With r2SCANh, of the electrons alone, at long wavelengths, we obtain for Bi6MoO12 [P2_1, monoclinic] a refractive index n of 2.198 and a birefringence Δn of 0.076.
With HSE06, of the electrons alone, at long wavelengths, we obtain for Sr2Al2O5 [Pbca, orthorhombic] a refractive index n of 1.715 and a birefringence Δn of 0.017.
Calculations on zircon (ZrSiO4) with PBE0, of the electrons alone, at long wavelengths yield a refractive index n of 1.915 and a birefringence Δn of 0.056. Experimentally, it has a refractive index of 1.96 (zircon) and a size of the birefringence of 0.059 (zircon, at 589 nm, high type).
Calculations on hexagonal perovskite Ba5Nb4O15 with HSEsol, of the electrons alone, at long wavelengths yield a refractive index n of 2.110 and a birefringence Δn of 0.121.
Calculations on Li5NCl2 [R-3m, rhombohedral] with r2SCAN, of the electrons alone, at long wavelengths yield a refractive index n of 1.840 and a birefringence Δn of 0.021.
Calculations on PbZrO4 [I41/a] with r2SCAN, of the electrons alone, at long wavelengths yield a refractive index n of 2.457 and a birefringence Δn of 0.219.
With HSE06, on the structure from r2SCAN+U, of the electrons alone, at long wavelengths, we obtain for Zn2Fe3CrO8 [R-3m] a refractive index n of 2.156 and a birefringence Δn of 0.013.
With HSE06, on the structure from r2SCAN+U, of the electrons alone, at long wavelengths, we obtain for Li4V7O12 [C2/m, monoclinic] a refractive index n of 2.198 and a birefringence Δn of 0.370.
With HSEsol, of the electrons alone, at long wavelengths, we obtain for AgBi3O6 [P2/m, monoclinic] a refractive index n of 2.530 and a birefringence Δn of 0.276.
Calculations on LuMoO4 [P2/c, monoclinic] with HSE06, on the structure from r2SCAN, of the electrons alone, at long wavelengths yield a refractive index n of 2.194 and a birefringence Δn of 0.078.
With HSE06, on the structure from r2SCAN+U, of the electrons alone, at long wavelengths, we obtain for La2FeCrO6 [P2_1/c, monoclinic] a refractive index n of 2.265 and a birefringence Δn of 0.026.
Calculations on ScV2O6 [Cm, monoclinic] with HSE06, on the structure from r2SCAN+U, of the electrons alone, at long wavelengths yield a refractive index n of 2.391 and a birefringence Δn of 0.295.
With HSE06, on the structure from r2SCAN+U, of the electrons alone, at long wavelengths, we obtain for Fe-langasite Ba3Fe3SbSi2O14 a refractive index n of 1.845 and a birefringence Δn of 0.043.
With HSEsol, of the electrons alone, at long wavelengths, we obtain for La2Zr2O7 [Fd-3m] a refractive index n of 2.056 and a birefringence Δn of 0.000.
With HSE06, of the electrons alone, at long wavelengths, we obtain for Mg4Mo2O9 [P-3c1] a refractive index n of 2.125 and a birefringence Δn of 0.291.
With r2SCAN, of the electrons alone, at long wavelengths, we obtain for Sr3MoN4 [C2/c, monoclinic] a refractive index n of 2.198 and a birefringence Δn of 0.056.